DFT results

MS-B86bl gives tetragonal TaCuSi2 [No. 129] a theoretical band gap of 0.0 eV.
HSE06 gives hexagonal Zr6NiGa2 [No. 189] a theoretical band gap of 0.0 eV.
M06 gives double perovskite Ba2MgTeO6 a theoretical band gap of 5.0 eV.
rVV10 gives trigonal Sn3PtS3Se5 [No. 156] (remark: doubtful: the gap is so narrow that the bands may be crossed or inverted) a theoretical band gap of 0.0 eV.
AM05 predicts that rhombohedral LaZnGa2 [No. 166] has a theoretical band gap of 0.0 eV.
PBE0-1/3+SOC gives hexagonal NaBrF2 [No. 194] a theoretical band gap of 4.7 eV.
r2SCAN+rVV10 predicts that MgBeC4 [Cmmm] has a theoretical band gap of 2.3 eV.
HSE06 predicts that CaCu2Zn2B [P4/mmm] (on the lattice of CaRu2Zn2B) has a theoretical band gap of 0.0 eV.
B3LYP gives monoclinic Ag2InGaGeO6 [No. 5] a theoretical band gap of 2.4 eV.
TASK gives rhombohedral RbCa2O6I [No. 148] a theoretical band gap of 4.1 eV.
r²SCAN predicts that cubic Mg3Te2Cl2 [No. 199] has a theoretical band gap of 3.1 eV.
HSE12s gives LaInGaAl2 [Cmcm] a theoretical band gap of 0.0 eV.
TASK predicts that trigonal Sr3Ag2Mg2P4 [No. 164] (ε_biax = -2% in the (10-10) plane) has a theoretical band gap of 0.8 eV.
B1WC gives trigonal Ba3OS2 [No. 164] (+1.6% [1-100] uniaxial strain) a theoretical band gap of 3.0 eV.
r2SCAN+rVV10 predicts that MnRu2Bi [Fm-3m] has a theoretical band gap of 0.0 eV.
HSE06 predicts that orthorhombic Ti2HfCN2 [No. 44] (keeping the Ti2NbCN2 lattice) has a theoretical band gap of 0.0 eV.